DFT results

Ti2MnIr (P4/mmm) | r2SCAN meta-GGA | bandgap calculated with spin–orbit coupling (SOC) 0.00 eV
GaPt2Mg3Ca2 (#8) | r2SCAN meta-GGA | bandgap calculated with spin–orbit coupling (SOC) 0.00 eV
MoPt (P4/mmm) | r2SCAN meta-GGA | bandgap calculated with spin–orbit coupling (SOC) 0.00 eV
Sn2In7 (#162) | r2SCAN meta-GGA | bandgap calculated with spin–orbit coupling (SOC) 0.00 eV
BiTi3Te (#11) | r2SCAN meta-GGA | bandgap calculated with spin–orbit coupling (SOC) 0.00 eV
IrCoZr3 (#12) | r2SCAN meta-GGA | bandgap calculated with spin–orbit coupling (SOC) 0.00 eV
AgSbTe (#12) | HSE06 hybrid DFT | bandgap calculated with spin–orbit coupling (SOC) 0.00 eV
Ta2CSb2 (R-3m) | HSE06 hybrid DFT | bandgap calculated with spin–orbit coupling (SOC) 0.00 eV